Simulation summary

- amorphous InGaZnO4 (cooled at 270 K/ps), O atom (bonded to 1 In and 2 Ga; 3.38 Å from the defect) at interstitial H (charge -1; as a hydroxyl; nearest metals Ga at 2.3 Å, Ga at 2.8 Å, In at 3.3 Å, In at 3.3 Å and In at 3.6 Å): HSE06 on r2SCAN geometries (remark: such values missed their lab check; a learned potential made the glass; metals trap two of the electrons, and in HSE06 such forms are almost never as stable as charge +1) ¹⁷O NMR quadrupolar coupling parameter C_Q 6.21 MHz